Computed values

Q: What does DFT (PBEsol) give for cubic Mg2Sn(110) surface (11.9 Å film) (remark: doubtful)?
A: The D(E) averaged from about 0.2 eV below to about 0.2 eV above EF is 0.061 states/eV per atom.